{"formula": "cubic Cu3MgTe4", "sg": "P-43m, cubic", "xc": "DFT-r2SCAN", "mean imaginary part of the interband dielectric function from 800 to 2500 nm": 19}
{"formula": "orthorhombic ordered BaTe0.5Se0.5", "sg": "Pmmn, orthorhombic", "xc": "r2SCAN + spin-orbit coupling", "valence-band spin splitting [meV]": 0.00, "VB spin-splitting coefficient α [eV Å]": 0.00, "spin splitting of the conduction band [meV]": 0.00, "k-linear conduction-band spin-splitting coefficient [eV Å]": 0.00}